First-principles data

ωB97M-V//ωB97X-D3(BJ) predicts that the electron-induced ion-pair dissociation of gaseous MoF5(NiPr2) into the MoF5⁻ anion and a rearranged NiPr2⁺ cation (remark: not checked against measurements; far from the other functionals) has a minimum energy thermochemically required for the reaction at 0 K of 3.04 eV.

ωB97M-V//ωB97X-D3(BJ) predicts that the gas-phase ion-pair formation e⁻ + Y(OH)(OiPr)2 → Y(OH)(OiPr)⁺ + OiPr⁻ + e⁻ (remark: not checked against measurements) has a minimum energy thermochemically required for the reaction at 0 K of 8.56 eV.

CCSD(T)//ωB97X-D3(BJ) predicts that the gas-phase dissociative electron attachment e⁻ + YCl2(NMe2) → YCl2 + NMe2⁻ (remark: not checked against measurements) has a minimum energy thermochemically required for the reaction at 0 K of 3.37 eV.

PBE0-D3(BJ)//ωB97X-D3(BJ) gives the gas-phase dissociative electron attachment e⁻ + Mn(OH)(hfac) → Mn(OH)⁻ + hfac (hfac: hexafluoroacetylacetonato) (remark: not checked against measurements) a minimum energy thermochemically required for the reaction at 0 K of 3.79 eV.

CCSD(T)//ωB97X-D3(BJ) gives the gas-phase dissociative ionization e⁻ + SeH(NHtBu) → SeH⁺ + NHtBu + 2 e⁻ (remark: not checked against measurements) a minimum energy thermochemically required for the reaction at 0 K of 12.00 eV.

B2GP-PLYP-D3(BJ)//ωB97X-D3(BJ) gives the gas-phase dissociative ionization e⁻ + MgPh2 → MgPh⁺ + Ph + 2 e⁻ (remark: not checked against measurements) a minimum energy thermochemically required for the reaction at 0 K of 9.66 eV.

PBE0-D3(BJ)//ωB97X-D3(BJ) predicts that the electron-induced ion-pair dissociation of gaseous MgCl(NiPr2) into the MgCl⁻ anion and a rearranged NiPr2⁺ cation (remark: not checked against measurements) has a minimum energy thermochemically required for the reaction at 0 K of 6.03 eV.

B2GP-PLYP-D3(BJ)//ωB97X-D3(BJ) predicts that electron-impact ion-pair formation from gas-phase Mn(NH2)(CO)3 yielding Mn(CO)3⁺ and NH2⁻ (remark: not checked against measurements) has a minimum energy thermochemically required for the reaction at 0 K of 10.10 eV.

PBE0-D3(BJ)//ωB97X-D3(BJ) gives the gas-phase dissociative electron attachment e⁻ + NiF(iPr-amd) → Ni(iPr-amd) + F⁻ (iPr-amd: N,N'-diisopropylacetamidinato) (remark: not checked against measurements) a minimum energy thermochemically required for the reaction at 0 K of 1.79 eV.

CCSD(T)//ωB97X-D3(BJ) predicts that the gas-phase ion-pair formation e⁻ + InMe2(NEtMe) → InMe2⁻ + NEtMe⁺ (rearranged) + e⁻ (remark: not checked against measurements) has a minimum energy thermochemically required for the reaction at 0 K of 6.69 eV.

ωB97M-V//ωB97X-D3(BJ) predicts that the gas-phase dissociative electron attachment e⁻ + V(NtBu)I3 → VI3⁻ + NtBu (remark: not checked against measurements; far from the other functionals; the double hybrid and the other functionals disagree) has a minimum energy thermochemically required for the reaction at 0 K of -0.04 eV.

r2SCAN-D4//ωB97X-D3(BJ) gives the gas-phase dissociative electron attachment e⁻ + SbMe2(NEtMe) → SbMe2 + NEtMe⁻ (remark: not checked against measurements) a minimum energy thermochemically required for the reaction at 0 K of 1.45 eV.

CCSD(T)//ωB97X-D3(BJ) predicts that the gas-phase dissociative ionization e⁻ + AlBr3(PMe3) → AlBr2(PMe3)⁺ + Br + 2 e⁻ (remark: not checked against measurements) has a minimum energy thermochemically required for the reaction at 0 K of 10.16 eV.

PBE0-D3(BJ)//ωB97X-D3(BJ) predicts that the gas-phase ion-pair formation e⁻ + SiH(NMe2)2 → SiH(NMe2)⁻ + NMe2⁺ (rearranged) + e⁻ (remark: not checked against measurements) has a minimum energy thermochemically required for the reaction at 0 K of 7.95 eV.

CCSD(T)//ωB97X-D3(BJ) gives the gas-phase electron-impact dissociative ionization TaF5(OH2) + e⁻ → F⁺ + TaF4(OH2) + 2e⁻ (remark: not checked against measurements) a minimum energy thermochemically required for the reaction at 0 K of 23.62 eV.

PBE0-D3(BJ)//ωB97X-D3(BJ) gives the gas-phase dissociative ionization e⁻ + Pt(CO)3(PMe3) → Pt(CO)3⁺ + PMe3 + 2 e⁻ (remark: not checked against measurements) a minimum energy thermochemically required for the reaction at 0 K of 9.91 eV.

r2SCAN-D4//ωB97X-D3(BJ) gives the gas-phase dissociative ionization e⁻ + BMe2(acac) → BMe(acac)⁺ + CH3 + 2 e⁻ (acac: acetylacetonato) (remark: not checked against measurements) a minimum energy thermochemically required for the reaction at 0 K of 7.89 eV.

B2GP-PLYP-D3(BJ)//ωB97X-D3(BJ) predicts that the gas-phase ion-pair formation e⁻ + Cu(NMe2)2 → Cu(NMe2)⁻ + NMe2⁺ (rearranged) + e⁻ (remark: not checked against measurements) has a minimum energy thermochemically required for the reaction at 0 K of 6.81 eV.

ωB97M-V//ωB97X-D3(BJ) gives the gas-phase ion-pair formation e⁻ + Cr(CO)4(N2) → Cr(CO)4⁻ + N2⁺ + e⁻ (remark: not checked against measurements; far from the other functionals) a minimum energy thermochemically required for the reaction at 0 K of 15.24 eV.

B2GP-PLYP-D3(BJ)//ωB97X-D3(BJ) predicts that the gas-phase dissociative electron attachment e⁻ + InCp3 → InCp2⁻ + Cp (remark: not checked against measurements) has a minimum energy thermochemically required for the reaction at 0 K of -0.83 eV.

PBE0-D3(BJ)//ωB97X-D3(BJ) predicts that the gas-phase dissociative ionization e⁻ + Nb(O)H(OiPr)2 → NbO(OiPr)2 + H⁺ + 2 e⁻ (remark: not checked against measurements) has a minimum energy thermochemically required for the reaction at 0 K of 16.68 eV.

PBE0-D3(BJ)//ωB97X-D3(BJ) predicts that the gas-phase dissociative electron attachment e⁻ + Sb(SiMe3)Cl2 → SbCl2 + SiMe3⁻ (remark: not checked against measurements) has a minimum energy thermochemically required for the reaction at 0 K of 1.81 eV.

CCSD(T)//ωB97X-D3(BJ) predicts that the dissociative (e,2e) ionization of gas-phase Fe(CO)3(OH2) to H2O⁺ and neutral Fe(CO)3 (remark: not checked against measurements; some of this molecule's thresholds have a large triples correction; spin-contaminated) has a minimum energy thermochemically required for the reaction at 0 K of 13.44 eV.

r2SCAN-D4//ωB97X-D3(BJ) gives the electron-induced dipolar dissociation of gaseous MgH(NiPr2) into H⁻ and rearranged Mg(NiPr2)⁺ (remark: not checked against measurements) a minimum energy thermochemically required for the reaction at 0 K of 8.70 eV.